First-principles data

Compound, Space group, System, Method, Density of states within about 0.4 eV of the Fermi level [states/eV per atom]
nickel monosulfide, P3̄m1, "neutral interstitial nitrogen atom (Nᵢ), 36-atom cell", PBEsol, 0.748